Compound & Functional & Interatomic distance from hafnium to the fluorine atom of the leaving ligand in the reactant [Å] & Σ(Wiberg-Mayer bond orders) to the leaving ligand & Relaxed bond stiffness (inverse compliance) of the bond being cleaved [N/m] & net Bader charge on the leaving group in the reactant [e] & Electronic dissociation energy with fragments kept at their geometries in the reactant [kJ mol⁻¹] \\
\hline
gas-phase reaction HfF3Cl → HfF2Cl + F & PBE0-D3(BJ) & 1.881 & 0.86 & 441 & -0.70 & 675 \\
gas-phase reaction HfF4 → HfF3 + F & PBE0-D3(BJ) & 1.887 & 0.84 & 435 & -0.70 & 673 \\